Simulation summary

We ran HSE on spinel CdIn2O4 [Fd-3m] and found that its lowest optical-branch frequency at the BZ center (negative for an imaginary mode) is 90.12 cm^-1.

We ran rVV10 on ZrSn₂S₄Se₂ [#8] (+1.5% equibiaxial strain in (010), other strain components zero) and found that its ΔE vs. the undeformed cell is 2.548 meV per atom and its ⟨σ∥⟩ (tension positive) is 1.048 GPa.